Calculated properties

* MgCd$_{4}$ZnTe$_{6}$ (P3m1): DFT-PBEsol Debye temperature Θ$_{D}$ from the average sound velocity 167.1 K
* scheelite-type hafnium germanate, +2.4% axial strain in the [100] direction: hybrid DFT (HSE06) computed E$_{g}$ 6.00 eV